Simulation summary

Mn3Co3Si2 [P-4m2] | DFT-PBEsol | net spin moment: 1.03 μB per atom
Ba2ZrSnO6 [P4/mmm, #123], +1% [100] uniaxial strain, lateral dimensions fixed | DFT-r2SCAN | strain energy: 1.122 meV per atom | applied uniaxial stress (σ > 0 for tension): 2.896 GPa
W2S3Se [P-3m1] | PBE+D3(BJ) | calculated E_gap: 0.70 eV
AlN [P-6m2, #187], P-6m2 before relaxation | DFT-HSE06 | calculated E_gap: 2.95 eV; vs experiment: AlN (wurtzite, P63mc): band gap = 6.02 eV (298 K)
TiPS4, isolated sheet | DFT-PBEsol | density of states N(E) averaged over approximately EF ± 0.2 eV: 0.361 states/eV per atom | spin polarization near EF: 1.51 % | maximum local spin moment: 0.331 μ_B
SnGeSe2 [Pmn21], -2.25% biaxial strain in the (010) plane, other dimensions held | rev-vdW-DF2 | average nearest-neighbor distance: 2.691 Å | minimum distance from Sn to its nearest neighbors: 2.794 Å | longest center-to-vertex distance in the Sn coordination polyhedron: 2.795 Å
Mn3CoNi8 [Pmmm, #47] | PET-OMat-S (machine-learned potential) | atomic volume: 11.2 Å³ per atom
SnPtS4 [P2/m], -1% biaxial strain in the (001) plane | PBE+D3(BJ) | hole effective mass mh* harmonically averaged over directions: 0.469 mₑ | strain energy: 1.479 meV per atom | average in-plane stress (tensile positive): -1.115 GPa
YAl3O6 [R-3] | DFT-PBEsol | K0: 170 GPa
NbWS3Te [Pm], -1% biaxial strain in the (001) plane | PBE+D3(BJ) | a: 5.682 Å | lattice parameter b: 3.272 Å | c lattice constant: 12.36 Å | ρ_calc: 7.233 g/cm³ | average nearest-neighbor distance: 2.470 Å | minimum distance from Nb to its nearest neighbors: 2.413 Å
Pb2HfRuO6 [P4/mmm, #123], at p = 3 GPa | DFT-PBE | atomic volume: 13.3 Å³ per atom
In2AsP [P-4m2, #115], -1% uniaxial deformation along [001] | DFT-PBE (remark: without LO-TO splitting) | highest-frequency Γ mode without LO–TO splitting: 279 cm-1